Calculated properties

Task: estimate the harmonic transition-state theory on rev-vdW-DF2 result for the reaction RhCp(CO)2* + O* → Rh(CO)2* + cyclo[CH(O)CHCHCHCH]* on Rh(211) (remark: this method missed its lab check on barriers; the barrier may be far too high, as the path may not begin at the reactant's lowest pose).
Answer: log10 of the reverse rate constant in s⁻¹ at 300 °C, per site at unit coverages 4.3

Q: What does PBEsol ΔSCF on r²SCAN geometries give for the S-C pair (S_N–C_N) in wurtzite aluminum nitride (charge 0, atom: S with 4 Al at 2.20 to 2.23 Å, part of the defect) (remark: such values missed their lab check, which had only other elements)?
A: The ΔEB(S 2p) relative to S_N (q = +1) is -0.60 eV.

Q: What does ωB97M-V//r²SCAN+rVV10 give for the reaction Zr* + 4 F* + 3 SiH4(g) → Zr vacancy + ZrH3F(g) + 3 SiH3F(g) at a top Zr atom (originally bonded to 6 F) on amorphous ZrF4 (1.39 nm² cell) (remark: r2SCAN+rVV10 missed its lab check on which materials etch; one site of one small amorphous model)?
A: The ΔE_rxn per atom removed (overall reaction) is 6.38 eV.

Q: What does HSE06 ΔSCF on r²SCAN+rVV10 geometries give for a surface Hf atom (bonded to 7 O and F; 5.5 Å below the adsorbate-free surface's top heavy atom) beside intact adsorbed AlMe3 on fluorinated monoclinic HfO2(-111), with 18.3 F per nm² (coverage 0.76 per nm²) (remark: its lab check passed, but had no case like this; the surface is metastable, as it has a lower form; partly dissociated, with a bond stretched by over 18%; at best metastable, as a reacted form is lower; a bond of the surface opens; less sure for a transition metal in a compound)?
A: The Hf 4f7/2 chemical shift referenced to the substrate's own Hf 4f7/2 line is 0.05 eV.

Q: What does PBEsol on rescaled r²SCAN geometries give for a free-standing 1.07 nm diameter [110] nanowire of AuAl2 (space group Fm-3m) (21 atoms per repeat, as Al14Au7) (remark: partly reconstructed from the ideal cut)?
A: The density of states at the Fermi level is 0.386 states/(eV atom).

Q: What does r²SCAN give for Mn on Si's site in ZrSiO4 (space group I41/amd)?
A: The distance between Mn and its nearest neighbor O in the +2 charge state is 1.64 Å, the displacement of Mn from the lattice site in charge state +2 is 0.00 Å, the distance between Mn and its nearest neighbor O in the +1 charge state is 1.68 Å, the displacement of Mn from the lattice site in charge state +1 is 0.00 Å, the distance between Mn and its nearest neighbor O in the 0 charge state is 1.75 Å and the displacement of Mn from the lattice site in charge state 0 is 0.00 Å.

Q: What does RPBE//rev-vdW-DF2 give for CH3CHCHN(CH3)CH3 adspecies on the Al termination of Ni2Al3(10-11) (remark: the same calculation in rev-vdW-DF2 missed its lab check)?
A: The energy of adsorption (negative = exothermic) is -0.93 eV and the formation energy taking CH4(g), NH3(g) and H2(g) as reference states is 4.85 eV.

Q: What does HSE06 + one-dimensional multiphonon theory give for N on O's site next to interstitial H in wurtzite ZnO (space group P63mc) (net spin 1 μB at charge +1 and 0 μB at charge 0, in a metastable form at charge 0) (remark: the carrier changes its orbital on the way; one vibration describes it poorly; from an extrapolated curve; near or past the s-wave limit, so it only shows fast capture; such values missed their lab check badly, and real capture can be far faster)?
A: The direct MPE hole capture cross section at 300 K (initial charge 0) is 4.7e-14 cm², the direct MPE hole capture cross section at 150 K (initial charge 0) is 5.7e-14 cm², the direct MPE hole capture cross section at 450 K (initial charge 0) is 4.2e-14 cm², the hole trapping coefficient at 300 K via direct multiphonon emission, trap charge state 0 prior to capture is 4.2e-07 cm³/s and the activation energy of the hole capture cross section near 300 K for charge state 0 is -0.01 eV.